First-principles data

We ran r2SCAN on Ca4O3F2 (C2/m) (remark: without LO-TO splitting) and found that its highest Γ-point phonon frequency is 475 cm-1. We ran LDA on InAl3As2P2 (No. 156) (remark: without LO-TO splitting) and found that its highest Γ-point phonon frequency is 448 cm-1. We ran PBEsol on AgGa3As2Se2 (P-4m2) (+1.2% biaxial strain in the (110) plane) (remark: without LO-TO splitting) and found that its highest Γ-point phonon frequency is 267 cm-1. We ran PET-OMat-S (machine-learned potential) on Sc2Ag3 (No. 139) (at 7.5 GPa) (remark: without LO-TO splitting) and found that its highest Γ-point phonon frequency is 238 cm-1. When Ta2AuSi (No. 123) is calculated with HSE06 (remark: without LO-TO splitting), the highest Γ-point phonon frequency is 396 cm-1. When NiP2 (No. 58) is calculated with PET-OMAD-S (machine-learned potential) (remark: without LO-TO splitting), the highest Γ-point phonon frequency is 444 cm-1. We ran PBEsol on Sc2Rh3In2 (R-3m) (remark: without LO-TO splitting) and found that its highest Γ-point phonon frequency is 236 cm-1. We ran LDA on GaCl3 (No. 2) (at 3 GPa) (remark: doubtful; without LO-TO splitting) and found that its highest Γ-point phonon frequency is 441 cm-1. We ran r2SCAN on RbLi2SbBr6 (No. 148) (remark: without LO-TO splitting) and found that its highest Γ-point phonon frequency is 261 cm-1. We ran r2SCAN on gudmundite (FeSbS) (remark: without LO-TO splitting) and found that its highest Γ-point phonon frequency is 415 cm-1. When SrTa2O6 (C2/m) (+1.2% shear strain between [100] and [010]) is calculated with PBEsol (remark: without LO-TO splitting), the highest Γ-point phonon frequency is 843 cm-1. We ran r2SCAN on Cu2CdSnS2Te2 (No. 42) (remark: without LO-TO splitting) and found that its highest Γ-point phonon frequency is 293 cm-1.